Simulation summary

Compound, Symmetry, System, Theory, Work function Φ [eV]
UFe4P12, Im-3, "(310) surface, ending in P over 2 P, 2 Fe (out of UFe2), 2 P, P and P", r²SCAN, 4.99
Ba2IrCuAl4, "Amm2, orthorhombic", "(001) slab, terminated by Ba over 2 Al and Ir", r²SCAN, 1.64